{"compound": "β-gallium oxide", "system": "V_O-Li_Ga, charge +1, spin 1/2, on the Ga site with 4 O at a mean 1.84 Å and the O site with 3 Ga at a mean 1.91 Å, about C1 symmetry", "method": "PBEsol on HSE06 geometries", "total spin population on the Ga atoms [electrons]": -0.02, "total spin population on the Li atoms [electrons]": 0.00, "total spin population on the O atoms [electrons]": 1.02}